clean (0001) surface of ruthenium, reaction HfCp2Me2 → C12H15Hf* + H* (by C-H scission; HfCp2Me2 = bis(cyclopentadienyl)dimethylhafnium) at a full inhibitor layer of trimethoxy(propyl)silane (bound by Si(nPr)(OMe)3 → SiC6H15O3* + ½ H2; 1.9 per nm²), less one molecule per cell,, slab cell with a surface area of 1.57 nm²
functional: r2SCAN+rVV10
d(C–H) of the reacting pair at the TS: 1.46 Å
d(H–Ru) of the reacting pair at the TS: 1.68 Å
d(C–Ru) of the reacting pair at the TS: 2.08 Å

clean (110) surface of tungsten, reaction Hf(NMe2)4 → C8H23HfN4* + H* (by C-H scission; Hf(NMe2)4 = tetrakis(dimethylamido)hafnium) at a full inhibitor layer of aniline (bound by aniline → C6H6N* + ½ H2; 2.7 per nm²), less one molecule per cell,, slab cell with a surface area of 1.48 nm²
functional: r2SCAN+rVV10
d(C–H) of the reacting pair at the TS: 1.54 Å
d(H–W) of the reacting pair at the TS: 1.85 Å
d(C–W) of the reacting pair at the TS: 2.60 Å